Calculated properties

VAu₇ (I4/mmm) | SevenNet-l3i5 (machine-learned potential) | VRH shear modulus G: 18.10 GPa | VRH Young's modulus: 51.98 GPa | elastic tensor component C11: 162.3 GPa | elastic tensor component C12: 122.7 GPa | elastic tensor component C13: 124.3 GPa | elastic tensor component C33: 147.6 GPa
Fe3N (P-6m2) | hybrid DFT (HSE06) | computed E_gap: 0.00 eV
Hf₂Co₆B (Fm3̄m) | DFT (PBEsol) | elastic tensor component C44: 114.3 GPa | maximum local spin moment: 0.374 μB | magneto-crystalline anisotropy energy per atom (positive values indicate an easy axis): 0.000 meV atom⁻¹ | Ku: 0.000 MJ/m³ | orbital magnetic moment of the most magnetic element: 0.014 μB | Poisson's ratio from the Hill-averaged bulk and shear moduli: 0.296
FeCo₃Si₂ (Cm), ordered, space group Cm, 38% unlike pairs | DFT (r2SCAN) (remark: doubtful: the cell isn't fully relaxed) | magnetic moment: 0.99 μB per atom
stannite Cu₂ZnSiTe₄ (I4̄2m) | hybrid DFT (HSE06) | computed E_gap: 1.12 eV; vs expt.: band gap = 1.47 eV (tetragonal)
Mg₂Cu₂PAs (P6̄m2) | DFT (r2SCAN) | calculated density: 4.814 g cm⁻³ | average nearest-neighbor distance: 2.492 Å | a-axis lattice constant: 3.982 Å | c-axis lattice parameter: 7.072 Å | Mg-site bond length averaged over the 12 nearest neighbours: 2.901 Å
Ta₃Nb₂C₅ (Immm), (010) plane strained biaxially by +2.25%, remaining dimensions unchanged | hybrid DFT (HSE06) | computed E_gap: 0.00 eV
In₅P₂As₃ (I4̄m2) | DFT (r2SCAN) | V/N: 27.4 Å³ per atom
La₂TaNbN₄O₂ (Pm), at the lattice parameters of Y₂TaNbN₄O₂ | hybrid DFT (HSE06) | computed Eg (direct): 3.194 eV | directionally averaged hole effective mass (harmonic mean): 1.123 m0
AcRuCoO₆ (P312), ε_biax = -2% in the (101̄0) plane | DFT (r2SCAN) | c-axis lattice parameter: 5.204 Å | calculated density: 6.949 g cm⁻³ | average nearest-neighbor distance: 1.941 Å | smallest first-neighbour distance of ruthenium: 1.918 Å | longest Ru–X distance (X = first-shell neighbor): 1.930 Å | strain perpendicular to the (101̄0) plane: 1.920 %
HfNbTaTiC4 (P-1), -0.8% biaxial strain in the (100) plane | DFT (r2SCAN) | longest Hf–X distance (X = first-shell neighbor): 2.272 Å | strain perpendicular to the (100) plane: 0.449 %
TaAsP (P2/c) | DFT (r2SCAN) | formation energy: -0.62 eV atom⁻¹
C6H6Se6 (P21/c) | rVV10 | V/N: 15.3 Å³ per atom
HfFeRhIn (F-43m), on the lattice of HfFeRhAl | AM05 | mean density of states in a window of roughly ±0.2 eV centred on EF: 0.176 states/eV per atom | average vF: 3.171 10⁵ m/s | maximum local spin moment: 0.000 μB
SnGe4Si7 (P3m1), +3% biaxial strain in the (0001) plane | B1WC | computed E_gap: 0.58 eV
Y2ZrIr3 (P4/mmm), +1% biaxial strain in the (001) plane | PET-MAD-S 1.6 (machine-learned potential) | V/N: 19.5 Å³ per atom